Calculated properties

ordered Rb0.5Li0.5Cl (P3121, no. 152), metal: Li, start: crystal by r2SCAN (remark: the crystal is unstable) => oxidation potential vs. Li metal 3.90 V, width of the electrochemical stability window vs. Li 3.90 V